First-principles data

At the HSE level, ZrOTe in R-3m shows a theoretical electronic band gap of 0.3 eV.
At the HSE level, LuCoTeO6 in P312 shows a theoretical electronic band gap of 4.6 eV.